DFT results

DFT-HSE06 predicts that monoclinic CdPbS2 [C2/m] (remark: doubtful: the cell and its end members may not have kept one structure) has a mixing enthalpy with respect to Fm-3m PbS and Fm-3m CdS of 23.18 meV per atom.